## AlB2-type HfB$_{2}$ (space group P6/mmm)
DFT (PBE) results
a-axis lattice constant: 3.143 Å
unit-cell parameter c: 3.487 Å
density: 11.14 g/cm3
mean nearest-neighbor separation: 2.049 Å
experimental value: a = 3.141 Å (hexagonal), density 11.2 g/cm³ (AlB2 type, X-ray density)